Computed values

LaCu4AsP2 (P4/nmm) | SOGGA | density of states within about 0.4 eV of the Fermi level: 0.190 states/eV per atom
W5Mo7 (P2/m), neutral Mo-site vacancy (VMo) (site 2 of 4), cell size N_atoms = 24 | HSE12s | density of states within about 0.4 eV of the Fermi level: 0.443 states/eV per atom
TaW2MoSe8 (Cm), neutral Se-on-W antisite (SeW) (site 2 of 2), cell size N_atoms = 24 | N12 | density of states within about 0.4 eV of the Fermi level: 0.246 states/eV per atom
Ta3Nb4C3N4 (P3m1), N-site O (ON) (site 2 of 4), doped with 25% oxygen | SCAN | density of states within about 0.4 eV of the Fermi level: 0.352 states/eV per atom
TaSn4Se10 (P-3m1), neutral Se-site vacancy (VSe) (site 4 of 5), cell size N_atoms = 45 | HISS (remark: doubtful: the cells may differ in a second way, such as a distortion that only some of them made, so their differences needn't come from the stated change) | density of states within about 0.4 eV of the Fermi level: 0.040 states/eV per atom
Y2AuZn7 (C222), Zn-site Al (AlZn) (site 2 of 5), on 1 of 21 sublattice sites | SG4 | density of states within about 0.4 eV of the Fermi level: 0.519 states/eV per atom
TaRh2 (C2/m) | DFT-HSE06 | density of states within about 0.4 eV of the Fermi level: 0.644 states/eV per atom
Yb5Ag3 (Fmmm), Yb-site Hf (HfYb) (9-fold site), on 1 of 20 sublattice sites | DFT-r2SCAN (remark: doubtful) | density of states within about 0.4 eV of the Fermi level: 0.618 states/eV per atom
BaSr2Ag6 (P6/mmm) | r2SCAN+D4 | density of states within about 0.4 eV of the Fermi level: 0.389 states/eV per atom
V7Rh (I4/mmm) | MS1 | density of states within about 0.4 eV of the Fermi level: 0.989 states/eV per atom
Zr3N2 (C2/m) | HSE12 | density of states within about 0.4 eV of the Fermi level: 0.288 states/eV per atom
NiAgAl2 (P4/mmm), Ni-site Co (CoNi), on 1 of 8 sublattice sites | DFT-PBEsol (remark: doubtful) | density of states within about 0.4 eV of the Fermi level: 0.311 states/eV per atom